crystal, space group, system, method, remark, result
the reaction TiI4* + SiH3* → TiI3* + SiH3I* on Si-terminated C54-TiSi2(111), -, -, rev-vdW-DF2, this method puts whole depositions too far uphill; a pose with a barely broken bond is lower, reaction energy at infinite separation of the adsorbed species 0.04 eV
12-cation-layer unsupported (110) slab of anatase TiO₂ (space group I41/amd), -, with 1 adsorbed H₂O per face in a 25 Å² surface unit cell, one-shot HSE06 on r2SCAN+rVV10 orbitals and geometries, not checked against measurements; these methods wrongly put other TiO2 phases below rutile, total energy minus the energies of bulk rutile (P42/mnm) and isolated H₂O at 0 K -4.0 meV per cation; parent-crystal energy referenced to the bulk P42/mnm rutile phase -90.5 meV per cation
HI on beta-Si₃N₄ (0001) having 6.0 NH₂/nm² plus 6.0 NH/nm², -, "coverage 0.67 per nm², reacted: split into I (unbound) and H (on N), 1 I-H bond opened", RPBE-D3//r2SCAN+rVV10, not checked against measurements; other products may be lower, reactive adsorption energy from the gas (negative if exothermic) -1.24 eV
YAlGe (yttrium aluminum germanide), Cmcm, r2SCAN-optimized geometry with lattice parameters a < c < b, r2SCAN + Boltzmann transport with a constant relaxation time, this method missed its lab check on Hall coefficients for a constant mean free path; a component's sign depends on the scattering that is assumed; so anisotropic that a polycrystal's value can lie far from the mean, "initial slope dρ_H/dB of the ordinary Hall resistivity for B ∥ a at 295 K (negative if electron-like) -0.919 ×10⁻¹⁰ m³/C; low-field Hall coefficient R_0 for H ∥ b at T = 295 K -3.72 ×10⁻¹⁰ m³/C; low-field ordinary Hall coeff. (295 K, B ∥ c, n-type negative) 7.45 ×10⁻¹⁰ m³/C; ordinary Hall effect (OHE) coefficient averaged over orientations at 295 K (weak field, negative for electrons) 0.939 ×10⁻¹⁰ m³/C"
amorphous SiO₂ film surface with an areal OH density of 4.1/nm², -, "reaction O-H* + Ru(tmm)(CO)3 → O-Ru(CO)3(tmm·H)* (Ru(tmm)(CO)3 = tricarbonyl(trimethylenemethane)ruthenium) at a full inhibitor layer of HCOOH (bound by HCOOH + OH* → CHO2* + H2O; 4.1 per nm²), less one molecule per cell,, 10 Pa gas pressure, 1.45 nm² cell", transition-state theory on optB88-vdW//r2SCAN+rVV10, not checked against measurements; one patch of a glass that a learned potential made; the slab has a lower form; with estimated vibrations, "Arrhenius E_a of the reaction from the adsorbed state at 250 °C 1.19 eV; log10(k/s⁻¹) from the adsorbed state at 250 °C 0.4; log10(k_rev/s⁻¹) at 250 °C 5.4; log10 of the site-normalized forward reaction rate in s⁻¹ at 250 °C, treating the reaction as irreversible -6.9"
H₂SO₄-promoted Si–N hydrolysis of the silicon nitride model cluster Si(NH₂)₂F-NHSiH₃ in water, -, "associative mechanism, 3 additional explicit waters, preformed etchant complex at 1 mol/L", ωB97M-V/C-PCM//B3LYP-D4, "this method missed its lab check; in ωB97M-V/SMD it lies below a neighboring minimum, so is no barrier from that side", "Gibbs free energy change at 25 °C from the separated reactants to transition state 1 (Si-O bond-forming step) 2.8 kJ/mol; Gibbs free energy of the fourth transition state (H transfer) relative to the separated reactants at 25 °C -77.2 kJ/mol; Gibbs energy of the eighth transition state relative to the separated reactants (H transfer, 25 °C) -102.3 kJ/mol"
unsupported 6-cation-layer (010) slab cleaved from ferroelectric o-ZrO₂ (Pca21), -, "polar axis along c, 2 HCl adsorbed on each surface per 27 Å² cell", r2SCAN+rVV10, not checked against measurements, "layer-averaged cation Bader charge (cation layer 1 from the surface, mean of top and bottom) 2.63 e; layer-averaged cation Bader charge (cation layer 2 from the surface, mean of top and bottom) 2.68 e; layer-averaged cation Bader charge (cation layer 3 from the surface, mean of top and bottom) 2.68 e"
non-resonant production of the Re⁺/Cl⁻ ion pair by electron impact on gaseous ReCl, -, -, PBE0-D3(BJ)//ωB97X-D3(BJ), "not checked against measurements; includes a large, rough spin-orbit shift; a ground state's spin is unsure", thermochemical threshold at 0 K 7.48 eV
clean (100) face of TiN versus amorphous Si₃N₄ carrying 4.3 NH₂ and 4.3 NH groups per square nanometer, -, "initial uptake of (benzene)(1,3-cyclohexadiene)ruthenium after the inhibitor butanethiol (100 Pa; a layer with a one-molecule gap in each cell wherever it stays), precursor gas at 10 Pa", transition-state theory on optB88-vdW//r2SCAN+rVV10 (no better than guessing on published processes), "r2SCAN+rVV10 missed its lab check on sticking probabilities; first steps on ideal surfaces, not a film's selectivity; one patch of a glass that a learned potential made; the limits are for a further step that takes 1 s or no time; the slab has a lower form; this approach missed its lab check on selectivity; uptake on Si3N4 may be too low; uptake on TiN(100) is rough", "lower-bound estimate of the decadic logarithm of the uptake-rate ratio of TiN(100) to Si₃N₄ at 150 °C -34.5; lower-bound estimate of the decadic logarithm of the uptake-rate ratio of TiN(100) to Si₃N₄ at 250 °C -27.9; lower-bound estimate of the decadic logarithm of the uptake-rate ratio of TiN(100) to Si₃N₄ at 350 °C -23.5; log10 of the TiN(100)/Si₃N₄ uptake rate ratio, upper limit, at 150 °C -29.1; log10 of the TiN(100)/Si₃N₄ uptake rate ratio, upper limit, at 250 °C -20.8; log10 of the TiN(100)/Si₃N₄ uptake rate ratio, upper limit, at 350 °C -16.1"
TaF₅ adsorbed on hydroxylated α-Al₂O₃(0001) with 15.3 × 10¹⁴ bridging OH per cm², -, "undissociated, 0.73 molecules/nm²", ωB97M-V//r2SCAN+rVV10, "not checked against measurements; counts from the monomer, though the vapour can be largely dimers; a bond of the surface opens", "energy of adsorption, negative when adsorption is favorable -2.03 eV"
"AlN(0001), with NH2 on three in four of the top Al atoms and NH3 on the rest", -, "reaction N-H* + Mo(NtBu)2(NMe2)2 → N-Mo(NtBu)2(NMe2)* + HNMe2 (Mo(NtBu)2(NMe2)2 = bis(tert-butylimido)bis(dimethylamido)molybdenum), 1.00 nm² cell", optB88-vdW//r2SCAN+rVV10, not checked against measurements; the gaseous product is hardly bound there; the polar slab has an unscreened field, ΔE_rxn (separated reactants → adsorbed products) 0.03 eV
polar orthorhombic ZrO₂ (space group 29) with a cation-site Ti fraction of 6.25%, -, "(001)-oriented film at -1% epitaxial strain, biaxial, one Zr₃₀Ti₂O₆₄ special quasirandom structure, uniform switching through the t-phase", r2SCAN+rVV10, -, cell volume per cation at the saddle point 33.25 Å³; computed band gap (at the transition state) 3.57 eV
gaseous (SiMeCl2)2, -, "name: 1,1,2,2-tetrachloro-1,2-dimethyldisilane", ωB97M-V//ωB97X-D3(BJ), -, vertical IP 9.80 eV; IE_ad 9.08 eV; electron affinity (adiabatic) 0.54 eV
"Ag-segregated Cu(111)/wz-AlN(000-1) coincidence interface, N-terminated", -, "1 solute per 0.72 nm², 13:9 surface unit cell match, twist angle 13.9°, AlN strain -2.2% and -2.2%", r²SCAN, "not checked against measurements; an idealized interface, with no sites tried inside the AlN; the fracture surfaces are metastable; the conductor would break within itself first", "fracture-surface segregation energy of a solute in Cu, from a bulk substitutional site to the Cu fracture surface, negative if bound -0.92 eV"
electron-capture-induced dissociation of vapor-phase Pd(OAc) into OAc and Pd⁻, -, -, PBE0-D3(BJ)//ωB97X-D3(BJ), not checked against measurements, thermochemical threshold at 0 K 2.22 eV
solution-phase reaction H₂O + Ga(OH)₂(PH₂)(H₂O) → PH₃ + Ga(OH)₃(H₂O) (solvent: water), -, "1 molar in pure water, molecules treated as undissociated, explicit solvent omitted", ωB97M-V/C-PCM//B3LYP-D4, checked against only a few measurements, ΔG_rxn at 25 °C -21.0 kJ/mol